Simulation summary

When rock-salt titanium carbide in Fm-3m, no. 225 is calculated with AM05, the average DOS within approximately ±0.2 eV of the Fermi level is 0.150 states/eV per atom. We ran PBEsol on beta-brass (CuZn) and found that its average DOS within approximately ±0.2 eV of the Fermi level is 0.244 states/eV per atom, its average electron speed at the Fermi level is 12.94 10⁵ m/s, its Drude plasma energy ħω_p averaged over directions is 9.769 eV and its mean ρ0 × λ over crystal directions is 7.040 10⁻¹⁶ Ω m².